Simulation summary

HSE06 hybrid DFT gives Sc₃Co₆CdIn₂ [C2/m] a formation energy of 0.1 eV/atom.
DFT (PBEsol) gives SrAgF₄ [I4/mcm] a D(E) averaged from about 0.4 eV below to about 0.4 eV above E_F of 0.448 states/eV per atom, a Voigt–Reuss–Hill shear modulus of 22.83 GPa, a VRH-averaged elastic modulus E of 61.34 GPa, a stiffness matrix element C11 of 87.93 GPa, a stiffness matrix element C12 of 49.36 GPa and a stiffness matrix element C13 of 51.63 GPa.
r2SCAN meta-GGA predicts that CaAu₂AgZn₂ [P3̄m1] (-1% biaxial strain parallel to (0001)) has a D(E) averaged from about 0.2 eV below to about 0.2 eV above E_F of 0.357 states/eV per atom and an average in-plane stress (tensile positive) of -1.756 GPa.
SevenNet-l3i5 (machine-learned potential) predicts that HfZr₂C₃ [P3m1] (+0.8% biaxial strain parallel to (0001)) has an energy difference ΔE with respect to the unstrained lattice of 1.357 meV per atom and an average in-plane stress (tensile positive) of 1.637 GPa.
HSE06 hybrid DFT gives Ba₅In [P4/mmm] (+2.4% biaxial strain parallel to (100)) a wavenumber of the lowest-lying optical phonon at the Brillouin zone centre (negative if imaginary) of 19.70 1/cm.
optB88-vdW predicts that CaSrSb [I4/mmm] (remark: without LO-TO splitting) has a maximum zone-center phonon frequency (no LO-TO splitting) of 178 1/cm.
DFT (PBEsol) gives Nb₂CoIr₃ [R3̄m] a v_t (polycrystal) of 2.930 km s⁻¹ and a θ_D from the mean sound velocity of 396.9 K.
PET-MAD-S 1.6 (machine-learned potential) gives AlGaPSb [Pmc2₁] a cell volume per atom of 24 A^3/atom.
r2SCAN meta-GGA predicts that beta-MoGe2 [I4/mmm] has a wavenumber of the lowest-lying optical phonon at the Brillouin zone centre (negative if imaginary) of 188.2 1/cm.
DFT (PBEsol) predicts that Cs₂Ag₂ZrS₃Se [P1] has a computed smallest direct gap of 2.361 eV.
r2SCAN+D4 predicts that CaCdF₄ [P4/mmm] (periodic 1/1 multilayer) has a cell volume per atom of 13 A^3/atom.
PBEsol+D3(BJ) gives beta-Sn (+2% biaxial strain parallel to (110)) a D(E) averaged from about 0.2 eV below to about 0.2 eV above E_F of 0.460 states/eV per atom, an average v_F of 12.82 10⁵ m/s, a direction-averaged Drude plasma frequency of 9.131 eV, a direction-averaged ρλ of 8.374 10⁻¹⁶ Ω m², an energy difference ΔE with respect to the unstrained lattice of 7.049 meV per atom and an average in-plane stress (tensile positive) of 2.186 GPa.